## TiCp adsorbed on Si-terminated C49-TiSi2(021) (axes a < c < b)
rev-vdW-DF2 results
shortest bond from adsorbate Ti to surface Si: 2.52 Å
shortest bond from adsorbate Ti to surface Ti: 2.92 Å
longest Ti-C bond length within the adsorbate: 2.38 Å
longest C-C bond length within the adsorbate: 1.43 Å